DFT results

* amorphous InGaZnO4, O atom (bonded to 3 In and 1 Ga; 3.34 Å from the defect) at an O vacancy (charge +2; the missing O was bonded to 1 In, 2 Ga and 1 Zn; nearest metals Ga at 2.3 Å, In at 2.4 Å, Ga at 2.5 Å, Ga at 2.8 Å and Zn at 2.9 Å): LAK on r2SCAN geometries (remark: such values missed their lab check; a learned potential made the glass) ¹⁷O quadrupole coupling constant (C_Q) 2.22 MHz
* amorphous indium zinc oxide with an atomic In:Zn ratio of 1:1, O atom (bonded to 3 In and 1 Zn; 2.84 Å from the defect) at an O vacancy (charge +2; the missing O was bonded to 1 In and 3 Zn; nearest metals Zn at 2.3 Å, Zn at 2.3 Å, Zn at 2.5 Å, In at 2.5 Å and Zn at 3.0 Å): HSE06 on r2SCAN geometries (remark: such values missed their lab check; a learned potential made the glass) ¹⁷O quadrupole coupling constant (C_Q) 2.90 MHz